Computed values

With DFT-r2SCAN, we obtain for Al₂Fe₃La (Cmmm, No. 65) a maximum on-site magnetic moment of 2.72 μ_B, a magnetic polarization J of 0.84 T, a spin polarization ratio at the Fermi energy (absolute value) of 15 % and a ferromagnetic stabilization energy relative to the lowest competing magnetic order of 46 meV per magnetic atom.
Calculations on Mn3Ni20P6 (Fm-3m) with DFT-r2SCAN yield a maximum on-site magnetic moment of 4.12 μ_B, a magnetic polarization J of 0.52 T, a spin polarization ratio at the Fermi energy (absolute value) of 1 % and a ferromagnetic stabilization energy relative to the lowest competing magnetic order of 10 meV per magnetic atom.
With DFT-r2SCAN, we obtain for Ba₄Fe₄O₁₁ (Cmmm, No. 65) a maximum on-site magnetic moment of 3.76 μ_B, a magnetic polarization J of 0.00 T and a ferromagnetic stabilization energy relative to the lowest competing magnetic order of -161 meV per magnetic atom.
With DFT-r2SCAN, we obtain for Ga₂Sb₂Y₅ (Cmce, No. 64) a maximum on-site magnetic moment of 0.13 μ_B, a magnetic polarization J of 0.05 T, a spin polarization ratio at the Fermi energy (absolute value) of 77 % and a ferromagnetic stabilization energy relative to the lowest competing magnetic order of 9 meV per magnetic atom.
With DFT-r2SCAN, we obtain for FeNb3Se6 (P6322) a maximum on-site magnetic moment of 3.24 μ_B, a magnetic polarization J of 0.00 T, a spin polarization ratio at the Fermi energy (absolute value) of 0.00 % and a ferromagnetic stabilization energy relative to the lowest competing magnetic order of -6 meV per magnetic atom.
With DFT-r2SCAN, we obtain for Mn₃RuTa₂ (P6₃/mmc, No. 194) a maximum on-site magnetic moment of 2.60 μ_B, a magnetic polarization J of 0.00 T, a spin polarization ratio at the Fermi energy (absolute value) of 0.00 % and a ferromagnetic stabilization energy relative to the lowest competing magnetic order of -90 meV per magnetic atom.
With DFT-r2SCAN, we obtain for MnSn (P6/mmm, No. 191) a maximum on-site magnetic moment of 3.54 μ_B, a magnetic polarization J of 0.00 T, a spin polarization ratio at the Fermi energy (absolute value) of 0.00 % and a ferromagnetic stabilization energy relative to the lowest competing magnetic order of -45 meV per magnetic atom.
Calculations on OsGa15Si8Te8 (C2) with r2SCAN+rVV10 (remark: the magnetic order is undecided) yield a maximum on-site magnetic moment of 0.35 μ_B, a magnetic polarization J of 0.01 T, a spin polarization ratio at the Fermi energy (absolute value) of 66 % and a ferromagnetic stabilization energy relative to the lowest competing magnetic order of 3 meV per magnetic atom.